DFT results

formula, space group, system, method, result
orthorhombic S, C222_1, "+1.5% (001) biaxial strain, out-of-plane dimension fixed", HSE06+D3, nearest-neighbor distance averaged over all atoms 2.007 angstrom; d_min(S–first shell) 2.007 angstrom; longest S bond length in the first coordination shell 2.007 angstrom
rhombohedral TaMo6, R-3m, "+2% (0001) biaxial strain, out-of-plane dimension fixed", r²SCAN, nearest-neighbor distance averaged over all atoms 2.721 angstrom; d_min(Ta–first shell) 2.771 angstrom; longest Ta bond length in the first coordination shell 2.803 angstrom
tetragonal PbO, I4/m, shear strain of +1.2% between the [100] and [001] directions, r2SCAN+rVV10, nearest-neighbor distance averaged over all atoms 2.222 angstrom; d_min(O–first shell) 2.221 angstrom; longest O bond length in the first coordination shell 2.232 angstrom
NiN, F-43m, on the lattice of MnN, r²SCAN, nearest-neighbor distance averaged over all atoms 1.832 angstrom; mean bond length between the Ni site and its 4 nearest neighbours 1.832 angstrom
zinc-blende CdSe, F-43m, "uniaxial [110] strain of +3%, laterally clamped", HSE, nearest-neighbor distance averaged over all atoms 2.680 angstrom; d_min(Cd–first shell) 2.680 angstrom; longest Cd bond length in the first coordination shell 2.695 angstrom
tetragonal SrMgAg5, I-4m2, "uniaxial [001] strain of +1.5%, laterally clamped", r²SCAN, nearest-neighbor distance averaged over all atoms 2.853 angstrom; d_min(Sr–first shell) 3.146 angstrom; longest Sr bond length in the first coordination shell 3.422 angstrom
monoclinic Ti2S3Se, C2/m, at the lattice parameters of Zr2S3Se, r2SCAN+D3(BJ), nearest-neighbor distance averaged over all atoms 2.442 angstrom; mean bond length between the Ti site and its 6 nearest neighbours 2.520 angstrom
hexagonal HgCdSSe, P6_3mc, at the lattice parameters of HgZnSSe, HSE, nearest-neighbor distance averaged over all atoms 2.486 angstrom; mean bond length between the Cd site and its 4 nearest neighbours 2.521 angstrom
orthorhombic Zn5S2Se3, Imm2, "uniaxial [010] strain of +2.4%, laterally clamped", r²SCAN, nearest-neighbor distance averaged over all atoms 2.390 angstrom; d_min(S–first shell) 2.359 angstrom; longest S bond length in the first coordination shell 2.374 angstrom
rhombohedral Pb3ZnSnTe5, R3m, at the lattice parameters of Pb3CdSnTe5, GGA-PBEsol, nearest-neighbor distance averaged over all atoms 3.125 angstrom; mean bond length between the Zn site and its 6 nearest neighbours 2.969 angstrom
tetragonal WNi4, I4/m, "uniaxial [110] strain of +2.4%, laterally clamped", r²SCAN, nearest-neighbor distance averaged over all atoms 2.518 angstrom; d_min(W–first shell) 2.521 angstrom; longest W bond length in the first coordination shell 2.597 angstrom
BaCa3CdTe5, Cm, on the lattice of BaSrCa3Te5, GGA-PBEsol, nearest-neighbor distance averaged over all atoms 3.133 angstrom; mean bond length between the Cd site and its 6 nearest neighbours 3.143 angstrom
Zr3TeSe5, P31m, on the lattice of Ti3TeSe5, r2SCAN+D3(BJ), nearest-neighbor distance averaged over all atoms 2.651 angstrom; mean bond length between the Zr site and its 6 nearest neighbours 2.672 angstrom
monoclinic NiAl2S4, C2/m, at the lattice parameters of NiGa2S4, rVV10, nearest-neighbor distance averaged over all atoms 2.273 angstrom; mean bond length between the Al site and its 4 nearest neighbours 2.305 angstrom
monoclinic Cs2Ga2As2O, C2/m, shear strain of +6.75% between the [100] and [010] directions, HSE, nearest-neighbor distance averaged over all atoms 2.426 angstrom; d_min(Ga–first shell) 1.872 angstrom; longest Ga bond length in the first coordination shell 1.872 angstrom
hexagonal Zr2CN, P6_3/mmc, at the lattice parameters of Nb2CN, r²SCAN, nearest-neighbor distance averaged over all atoms 2.223 angstrom; mean bond length between the Zr site and its 6 nearest neighbours 2.239 angstrom
Zr2PdN, R3m, on the lattice of Ti2PdN, r²SCAN, nearest-neighbor distance averaged over all atoms 2.265 angstrom; mean bond length between the Zr site and its 3 nearest neighbours 2.135 angstrom
IrGe, P4/nmm, on the lattice of NiGe, r²SCAN, nearest-neighbor distance averaged over all atoms 2.338 angstrom; mean bond length between the Ir site and its 10 nearest neighbours 2.601 angstrom
scheelite-type BaWO4, -, "-3% (001) biaxial strain, out-of-plane dimension fixed", r²SCAN, nearest-neighbor distance averaged over all atoms 1.930 angstrom; d_min(Ba–first shell) 2.692 angstrom; longest Ba bond length in the first coordination shell 2.702 angstrom
tetragonal NbTi2Mo5, I4/mmm, at the lattice parameters of NbW2Mo5, r²SCAN, nearest-neighbor distance averaged over all atoms 2.746 angstrom; mean bond length between the Ti site and its 8 nearest neighbours 2.746 angstrom
wurtzite BAs, -, "+1% (10-10) biaxial strain, out-of-plane dimension fixed", r²SCAN, nearest-neighbor distance averaged over all atoms 2.073 angstrom; d_min(B–first shell) 2.073 angstrom; longest B bond length in the first coordination shell 2.107 angstrom
LaCaCu2Ga2, P-3m1, on the lattice of SrCaCu2Ga2, r²SCAN, nearest-neighbor distance averaged over all atoms 2.733 angstrom; mean bond length between the La site and its 12 nearest neighbours 3.260 angstrom
InAl4P3Bi2, R3m, on the lattice of InAl4P3Sb2, r²SCAN, nearest-neighbor distance averaged over all atoms 2.431 angstrom; mean bond length between the Bi site and its 4 nearest neighbours 2.655 angstrom
orthorhombic CdHg2Zn3S6, Pmm2, at the lattice parameters of CdHg2Zn3Se6, r²SCAN, nearest-neighbor distance averaged over all atoms 2.529 angstrom; mean bond length between the S site and its 4 nearest neighbours 2.564 angstrom
D022 VPt3, -, "+3% (100) biaxial strain, out-of-plane dimension fixed", r²SCAN, nearest-neighbor distance averaged over all atoms 2.771 angstrom; d_min(Pt–first shell) 2.771 angstrom; longest Pt bond length in the first coordination shell 2.857 angstrom
orthorhombic Pb2GeSi7, Imm2, at the lattice parameters of Sn2GeSi7, r²SCAN, nearest-neighbor distance averaged over all atoms 2.417 angstrom; mean bond length between the Pb site and its 4 nearest neighbours 2.599 angstrom
orthorhombic Al6P5As, Pmm2, at the lattice parameters of Ga6P5As, r²SCAN, nearest-neighbor distance averaged over all atoms 2.368 angstrom; mean bond length between the Al site and its 4 nearest neighbours 2.376 angstrom
orthorhombic SnPbGe2, Pmc2_1, "+1.6% (001) biaxial strain, out-of-plane dimension fixed", r²SCAN, nearest-neighbor distance averaged over all atoms 2.706 angstrom; d_min(Sn–first shell) 2.683 angstrom; longest Sn bond length in the first coordination shell 2.699 angstrom
VMoN, P4/nmm, on the lattice of TaMoN, r²SCAN, nearest-neighbor distance averaged over all atoms 2.116 angstrom; mean bond length between the V site and its 5 nearest neighbours 2.183 angstrom
NbNi2Al, P4/mmm, on the lattice of NbPd2Al, r²SCAN, nearest-neighbor distance averaged over all atoms 2.670 angstrom; mean bond length between the Ni site and its 13 nearest neighbours 2.819 angstrom
zincblende MgSe, -, "+2.4% (111) biaxial strain, out-of-plane dimension fixed", r²SCAN, nearest-neighbor distance averaged over all atoms 2.599 angstrom; d_min(Mg–first shell) 2.599 angstrom; longest Mg bond length in the first coordination shell 2.618 angstrom
α-CaF2, -, shear strain of +1.12% between the [110] and [001] directions, r²SCAN, nearest-neighbor distance averaged over all atoms 2.346 angstrom; d_min(F–first shell) 2.346 angstrom; longest F bond length in the first coordination shell 2.364 angstrom